Simulation summary

When the Ni_Cu-O_i pair in Cu in Fm-3m, cubic (3.15 Å pair in a 108-site cell, 3 host atoms common to both first shells, O–Cu coordination number 6) is calculated with r2SCAN (remark: not checked against measurements), the E_bind (> 0 attractive, < 0 repulsive) is -0.076 eV. When individual Ir atom on a free-standing 1H-WSe₂ monolayer in which O occupies one Se site of the upper Se plane is calculated with r²SCAN+rVV10 (remark: this method missed its lab check), the adsorption energy at the most stable site, relative to the isolated atom (positive = bound) is 3.03 eV, the energy relative to bulk Ir at its deepest site is 4.55 eV and the energy change from an adatom on the pristine sheet to the most stable site is -0.48 eV. We ran r²SCAN+rVV10 on one Zn atom on a substrate-free 1T-PtSe₂ single layer with an isolated Se vacancy in the upper atomic plane of Se (remark: this method missed its lab check) and found that its adsorption energy at the most stable site, relative to the isolated atom (positive = bound) is 1.98 eV, its transition-state energy relative to the isolated atom, for passage through the sheet is -0.39 eV, its energy relative to bulk Zn at its deepest site is -0.30 eV, its energy relative to bulk Zn at the transition state for passing through is 1.29 eV, its energy change from an adatom on the pristine sheet to the most stable site is -1.70 eV and its energy at the top of the pass-through path measured from the adatom state on the pristine monolayer is -0.11 eV. When a lone palladium (Pd) atom on free-standing monolayer h-BN with a six-atom vacancy (one ring) singly H-terminated at each of 6 rim atoms is calculated with HSE06+rVV10 on r²SCAN+rVV10 geometries (remark: the same calculation in r2SCAN+rVV10 missed its lab check), the adsorption energy at the most stable site, relative to the isolated atom (positive = bound) is 1.16 eV, the transition-state energy relative to the isolated atom, for passage through the sheet is -1.13 eV, the energy change from an adatom on the pristine sheet to the most stable site is -0.17 eV and the energy at the top of the pass-through path measured from the adatom state on the pristine monolayer is -0.14 eV.